We ran PBEsol on r2SCAN+rVV10 geometries on a free-standing (001) film of 4 cation layers cut from polar orthorhombic (Pca21) ZrO2 (polar axis c, with 2 H2O taken up on each face and 1 × (H⁺ taken off on the positive face and H⁺ added on the negative face) per 27 Å² cell) (remark: not checked against measurements; sensitive to the arrangement of H) and found that its vacuum level at the polarization's positive face minus that at its negative face is 0.36 eV.